Simulation summary

α-gallium(III) nitride, under biaxial strain of -1.2% in the (11-20) plane / PBE / calculated band gap 1.8 eV [experiment: unstrained GaN (hexagonal, P63mc): band gap = 3.45 eV]
InAl<sub>2</sub>BN<sub>4</sub> [#6] / AM05 / calculated band gap 1.9 eV
AlBAsSb [#160], pressure: 1 GPa / SCAN / calculated band gap 0.0 eV
ordered Si<sub>0.25</sub>Ge<sub>0.75</sub>O<sub>2</sub> [#12] / HSEsol / calculated band gap 3.7 eV
K4GaTaCl12 [R-3m] / HSE06 / calculated band gap 2.6 eV
PbZnSSe [R3m], on the lattice of CdZnSSe / vdW-DF-cx / calculated band gap 0.3 eV
Zr3TiNb2N6 [Pm], +3% uniaxial strain along [100] / PBE / calculated band gap 0.0 eV
AlIn<sub>3</sub>Sb<sub>2</sub>As<sub>2</sub> [#35], pressure: 3 GPa / HSE06 / calculated band gap 0.8 eV